First-principles data

We ran r2SCAN meta-GGA on a Nb substitutional on Ga (Nb_Ga) in monoclinic Ga2O3 (charge +2, on the Ga site with 6 O at 1.94 to 2.07 Å, atom: Ga with 6 O at 1.91 to 2.16 Å, 3.1 Å from the defect) and found that its Ga Bader charge q (ground state) is 2.00 e and its change in Ga Bader charge relative to the perfect crystal is 0.00 e.

We ran r2SCAN meta-GGA on the P–vacancy complex (P_N–Va_N) in alpha-GaN (net charge -1 e) and found that its Bader charge of one Ga atom 1.4 Å from the defect center is 0.91 e, its mean Bader charge on 2 Ga atoms at 2.3 Å from the defect centre is 1.08 e, its Bader charge of one Ga atom 2.4 Å from the defect center is 1.43 e, its mean Bader charge on 4 N atoms at 2.9 Å from the defect centre is -1.61 e, its Bader charge of one Ga atom 3.1 Å from the defect center is 1.10 e and its mean Bader charge on 2 Ga atoms at 3.3 Å from the defect centre is 1.42 e.

We ran r²SCAN on r²SCAN+rVV10 geometries on a surface Ga atom (bonded to 3 O, and to O of the adsorbate; 1.2 Å below the adsorbate-free surface's top heavy atom) beside intact adsorbed AlMe2(OiPr) on amorphous InGaZnO4 with 6.9 OH per nm² (coverage 0.86 per nm²) (remark: one small patch, and a learned potential made the glass; the surface is metastable, as it has a lower form; a bond of the surface opens) and found that its ground-state q_Bader(Ga) is 1.91 e and its QTAIM charge of Ga in the presence of the core hole, including the hole's charge is 2.30 e.